DFT results

* hexagonal Zr2Fe3Rh (P6_3/mmc): r²SCAN+SOC MAE per unit volume 0.38 MJ/m³, magneto-crystalline anisotropy energy E_MCA 0.073 meV per magnetic atom
* triclinic AlTi2VO6 (P1): r²SCAN+SOC MAE per unit volume 0.018 MJ/m³, magneto-crystalline anisotropy energy E_MCA 0.0056 meV per magnetic atom